At4La2Se3TeY2 (space group Cm, no. 8) by HSE06+D3(BJ) → calculated band gap 2.4 eV
Hf2PdPt (space group Cmmm, no. 65), in the Ti2PtPd lattice by LDA (VWN) → calculated band gap 0.0 eV
Ta2Si (space group I4/mcm), -3% biaxial strain in the (001) plane by DFT-HSE06 → calculated band gap 0.0 eV; vs lab value: unstrained Ta2Si (I4/mcm): band gap 0 eV (metallic, no gap)
Au2Mn (space group I4/mmm, no. 139), in the TiAu2 lattice by HISS → calculated band gap 0.0 eV
HgMgO3Zn (space group P2/m, no. 10) by DFT-HSE06 → calculated band gap 2.2 eV
Ca3GaO (space group Pm-3m, no. 221), under biaxial strain of +0.8% in the (001) plane by r²SCAN+rVV10 → calculated band gap 0.0 eV
Al2Cu2SSe3 (space group C2, no. 5) by r²SCAN50 → calculated band gap 5.4 eV
Hg7PbSSe7 (space group P3m1, no. 156) by r²SCAN+SOC (remark: doubtful: so small a gap may close between the k-points) → calculated band gap 0.0 eV